Calculated properties

Task: estimate the MACE-MPA-0 (machine-learned potential) result for Fe3AlN4 (space group R3m).
Answer: formation energy -0.29 eV per atom

Q: What does WC give for CoIr3 (space group Pm-3m) (+2.4% biaxial strain in the (001) plane, other dimensions held)?
A: The density of states within about 0.2 eV of the Fermi level is 1.554 states/eV per atom and the mean Fermi velocity is 3.747 10⁵ m/s.